Computed values

PBEsol run on In2B2NAs3 (Amm2), at 6 GPa finished: cell volume per atom = 16.1 A^3/atom
r2SCAN run on B3InN2P2 (Pm, #6) finished: cell volume per atom = 15.5 A^3/atom
PET-OMAD-S (machine-learned potential) run on CaO2Zn (Pmmn, #59), biaxially strained by -1.2% in the (001) plane finished: cell volume per atom = 11.3 A^3/atom
r2SCAN run on AgHgSbSe2 (P2_1/m, #11) (remark: doubtful: it relaxed to a cell whose proportions differ from the given one's by over 8%) finished: cell volume per atom = 31.2 A^3/atom